Calculated properties

## cubic BaNbO3, Ge_Nb center, 1 in 8
PBEsol+DMFT results
largest long-lived d-shell local moment in the paramagnetic state: 0.259 μ_B
largest unscreened (instantaneous) d-shell local moment: 1.502 μ_B

## HfZrTiN2 (space group Cm)
DFT-r2SCAN results
reflectance at 589 nm: 51.04 %
589 nm refractive index: 2.887
193 nm refractive index: 2.076
Im(ñ) at 193 nm: 1.572

## CaV2O5 (space group Pmmn), N_O center (next to 1 V), 1 in 20
vdW-DF-cx results
remark: not the ground state; doubtful
calculated widest gap in the density of states around E_F: 1.343 eV

## HfZr3N2 (space group P-3m1), neutral Zr_Hf center, 36-atom cell
DFT-r2SCAN results
average outward movement of the atoms coordinating the defect site: 0.028 Å
maximum displacement of a host atom from its unrelaxed position: 0.029 Å